Computed values

diffusive transport of chlorine in the bulk of ruthenium; RPBE (remark: the same calculation in r2SCAN missed its lab check); excess energy of Cl on a substitutional site over the most favorable Cl configuration there 0.00 eV; relative stability of the Cl_Ru–V_Ru pair (energy above the most stable Cl state there) 1.21 eV; Cl interstitial(cy) energy relative to the Cl ground-state configuration there 3.00 eV